At the PBEsol level, A15 Nb3Ir (constrained to the Nb3Au lattice) shows an electronic density of states near the Fermi level (within about 0.2 eV) of 0.660 states/eV per atom. According to LDA, B2 MgPd has an electronic density of states near the Fermi level (within about 0.2 eV) of 0.423 states/eV per atom. According to r2SCAN, TaHfC2 (P4/mmm) (constrained to the TaNbC2 lattice) has an electronic density of states near the Fermi level (within about 0.2 eV) of 0.242 states/eV per atom and a mean Fermi velocity ⟨vF⟩ of 8.690 10⁵ m/s. At the PBEsol level, W2Nb (P-3m1) (constrained to the W2Mo lattice) shows an electronic density of states near the Fermi level (within about 0.2 eV) of 0.436 states/eV per atom, a mean Fermi velocity ⟨vF⟩ of 8.335 10⁵ m/s, an orientationally averaged unscreened plasma frequency of 8.169 eV, an ωp (basal plane) of 8.201 eV, a c-axis Drude plasma frequency of 8.105 eV and a direction-averaged ρλ of 7.487 10⁻¹⁶ Ω m². At the rev-vdW-DF2 level, rock salt yttrium monosulphide shows an electronic density of states near the Fermi level (within about 0.2 eV) of 0.447 states/eV per atom and a mean Fermi velocity ⟨vF⟩ of 8.868 10⁵ m/s. According to PBEsol, WGeC2 (R3m) (constrained to the WSiC2 lattice) has an electronic density of states near the Fermi level (within about 0.2 eV) of 0.322 states/eV per atom, a mean Fermi velocity ⟨vF⟩ of 4.315 10⁵ m/s, an orientationally averaged unscreened plasma frequency of 4.043 eV, an ωp (basal plane) of 4.316 eV, a c-axis Drude plasma frequency of 3.432 eV and a direction-averaged ρλ of 14.49 10⁻¹⁶ Ω m². According to PBE, BaAu2S2 (I4/mmm) has an electronic density of states near the Fermi level (within about 0.2 eV) of 0.034 states/eV per atom. At the WC level, B2 RuAl (Pm-3m) (+4.5% shear strain between [110] and [001]) shows an electronic density of states near the Fermi level (within about 0.2 eV) of 0.775 states/eV per atom, a mean Fermi velocity ⟨vF⟩ of 5.623 10⁵ m/s, an orientationally averaged unscreened plasma frequency of 7.871 eV and a direction-averaged ρλ of 5.549 10⁻¹⁶ Ω m². At the PBE level, TiP (titanium monophosphide) (P63/mmc) shows an electronic density of states near the Fermi level (within about 0.2 eV) of 0.384 states/eV per atom. According to WC, HfZrCN (P3m1) has an electronic density of states near the Fermi level (within about 0.2 eV) of 0.315 states/eV per atom and a mean Fermi velocity ⟨vF⟩ of 5.126 10⁵ m/s. According to LDA (VWN), NiCu2Hg (P4/mmm) has an electronic density of states near the Fermi level (within about 0.2 eV) of 0.312 states/eV per atom and a mean Fermi velocity ⟨vF⟩ of 5.755 10⁵ m/s. At the PBE level, ZrLi (Pm-3m) (constrained to the ZrRu lattice) shows an electronic density of states near the Fermi level (within about 0.2 eV) of 0.985 states/eV per atom and a mean Fermi velocity ⟨vF⟩ of 3.398 10⁵ m/s. At the RPBE level, hcp magnesium metal (P63/mmc) (under an applied pressure of 6 GPa) shows an electronic density of states near the Fermi level (within about 0.2 eV) of 0.367 states/eV per atom, a mean Fermi velocity ⟨vF⟩ of 9.774 10⁵ m/s, an orientationally averaged unscreened plasma frequency of 7.472 eV, an ωp (basal plane) of 7.264 eV, a c-axis Drude plasma frequency of 7.870 eV and a direction-averaged ρλ of 10.00 10⁻¹⁶ Ω m². At the PBE level, RhMg (Pm-3m) (constrained to the RhAl lattice) (remark: doubtful) shows an electronic density of states near the Fermi level (within about 0.2 eV) of 0.566 states/eV per atom and a mean Fermi velocity ⟨vF⟩ of 6.417 10⁵ m/s. At the PBE level, Ti2NbCN2 (P3m1) shows an electronic density of states near the Fermi level (within about 0.2 eV) of 0.379 states/eV per atom. According to LDA, C15 lanthanum dialuminide has an electronic density of states near the Fermi level (within about 0.2 eV) of 0.647 states/eV per atom. At the AM05 level, CuPt-type PtAg shows an electronic density of states near the Fermi level (within about 0.2 eV) of 0.385 states/eV per atom and a mean Fermi velocity ⟨vF⟩ of 8.562 10⁵ m/s. According to PBEsol, V2WCN2 (P3m1) has an electronic density of states near the Fermi level (within about 0.2 eV) of 0.243 states/eV per atom, a VRH shear modulus G of 268.0 GPa, a Young's modulus (Voigt–Reuss–Hill average) of 645.7 GPa, a C11 of 677.5 GPa, a C12 of 213.4 GPa and a C13 of 149.8 GPa. According to r2SCAN, rutile ruthenium oxide (+1.5% biaxial strain parallel to (001)) has an electronic density of states near the Fermi level (within about 0.2 eV) of 0.525 states/eV per atom, a strain energy Es of 6.240 meV per atom and a mean in-plane stress (negative in compression) of 6.238 GPa. At the PBE level, AuCd (P63/mmc) shows an electronic density of states near the Fermi level (within about 0.2 eV) of 0.265 states/eV per atom and a mean Fermi velocity ⟨vF⟩ of 11.29 10⁵ m/s. According to PBEsol, rock salt niobium(IV) carbide (Fm-3m) has an electronic density of states near the Fermi level (within about 0.2 eV) of 0.359 states/eV per atom, a mean Fermi velocity ⟨vF⟩ of 8.233 10⁵ m/s, an orientationally averaged unscreened plasma frequency of 7.581 eV and a direction-averaged ρλ of 7.062 10⁻¹⁶ Ω m². At the PBEsol level, gamma-molybdenum monocarbide (P-6m2) shows an electronic density of states near the Fermi level (within about 0.2 eV) of 0.212 states/eV per atom, a mean Fermi velocity ⟨vF⟩ of 5.664 10⁵ m/s, a VRH shear modulus G of 258.6 GPa, a Young's modulus (Voigt–Reuss–Hill average) of 630.2 GPa, a C11 of 658.0 GPa and a C12 of 224.5 GPa. According to PBE, K (Fm-3m) has an electronic density of states near the Fermi level (within about 0.2 eV) of 0.756 states/eV per atom, a mean Fermi velocity ⟨vF⟩ of 8.099 10⁵ m/s, an orientationally averaged unscreened plasma frequency of 4.220 eV and a direction-averaged ρλ of 21.87 10⁻¹⁶ Ω m². In the lab, K (bcc, Im-3m) shows a plasma energy of 3.72 eV (optical). At the r2SCAN level, Lu (P63/mmc) shows an electronic density of states near the Fermi level (within about 0.2 eV) of 1.644 states/eV per atom, a mean Fermi velocity ⟨vF⟩ of 3.080 10⁵ m/s, an orientationally averaged unscreened plasma frequency of 4.114 eV, an ωp (basal plane) of 3.410 eV, a c-axis Drude plasma frequency of 5.246 eV and a direction-averaged ρλ of 10.04 10⁻¹⁶ Ω m².